Calculated properties

Formula & Symmetry & Theory & K_0 [GPa] \\
\hline
Sr₃AsSb & Pmmn, orthorhombic & PET-OMAD-S+D3(BJ) (machine-learned potential) & 38 \\
Hg4STe3 & P-4m2 & PBEsol & 45 \\
SrLa3Pd4As4 & C2/m & PBEsol & 94 \\
Y2CoAl & P4/mmm & PET-OMat-S (machine-learned potential) & 69 \\
IrCo₅ intermetallic & Cm, monoclinic & SevenNet-0 (machine-learned potential) & 189 \\
Ti2W5C3N4 & P3m1 & HSE06 & 365 \\
TiZnIn₂ intermetallic & P4/mmm, tetragonal & PBEsol & 96 \\
ilmenite-type zinc metagermanate & - & PBEsol & 186 \\
SrLa3Ag2Zn2 & Cm & PET-MAD-S 1.6 (machine-learned potential) & 38 \\
titanium tin nitride (Ti₂SnN) & P6₃/mmc, hexagonal & PBEsol & 146 \\
IrRh₂Ni₂Al₅ intermetallic & P4/mmm, tetragonal & PET-OMat-S (machine-learned potential) & 183 \\
hafnium titanium cobalt antimonide (Hf₃Ti₃CoSb₂) & P6̄2m, hexagonal & PBEsol & 132 \\